Within DFT-PBEsol, Fe2Ni [I4/mmm] is found to have an average volume per atom of 10.9 Å^3/atom. Within HSE06@PBE, KZnSb [P63mc] is found to have a computed Eg of 1.02 eV. Within PET-OMat-S (machine-learned potential), zinc blende cadmium(II) selenide (uniaxial strain ε = -3% along [001]) is found to have a softest optical mode frequency at q = 0 (negative if unstable) of 154.0 cm-1. Within DFT-PBE, Ca4PNbS8 [C2/m] is found to have a computed Eg of 0.00 eV.